crystal & symmetry & case & method & remark & result \\
\hline
MgZrTiO5 (magnesium zirconium titanium oxide) & C2/m & - & r2SCAN & - & formation energy -3.42 eV/atom \\
Hf-Mn-Ag compound Hf3Mn2Ag & P4/mmm & Au_{Ag} defect, substitution level 1/4 & PBEsol & - & substitution energy -0.92 eV \\
Mg2AsPO7 & Cm & neutral O vacancy (site 2 of 5), 55-atom cell, from the pure elements & HSE06 & - & formation energy 2.77 eV \\
In-Au-Ni-Sn compound InAuNiSn & C2/m & - & vdW-DF-cx & doubtful: it includes the strain energy of another functional's geometry & formation energy -0.13 eV/atom \\
PdSO4 (palladium sulfate) & C2/c & - & DD-RSH-CAM & - & calculated widest gap near the Fermi level 5.684 eV; calculated gap between filled and empty levels 5.684 eV \\
Bi3SbTe6 & P21/m & Sn substituting for Bi (site 2 of 3), 1 in 12 & PBEsol & - & substitution energy 0.15 eV \\
Mo3Al2C & P4132 & O substituting for C, 1 in 4 & PBEsol & - & substitution energy -1.46 eV \\
Sn3ZrS4Se4 & Cm & Al_{Sn} defect (next to 2 S and 4 Se), substitution level 1/6 & r2SCAN & - & substitution energy -0.62 eV \\
Ti2W3N5 (titanium tungsten nitride) & P-6m2 & O_{N} defect (site 2 of 3), substitution level 1/20 & PBEsol & - & density of states within about 0.4 eV of the Fermi level 0.342 states/eV per atom \\
Zr-Pt-Ga-Bi compound Zr2Pt2GaBi & I-42d & (110) surface plane, slab thickness = 6.7 Å & HSE06 & doubtful & work function 3.96 eV \\
RbBi2Br7 (rubidium bismuth bromide) & P-1 & (100) surface plane, slab thickness = 14.7 Å & vdW-DF3-opt1 & - & electron affinity 4.40 eV \\
Pd-Au compound Pd4Au5 & I4/mmm & - & SevenNet-l3i5 (machine-learned potential) & - & shear modulus (Hill average) 33.92 GPa; Young's modulus (Hill average) 94.53 GPa; elastic constant C11 199.9 GPa; elastic constant C12 108.2 GPa; elastic constant C13 135.7 GPa; elastic constant C33 170.1 GPa \\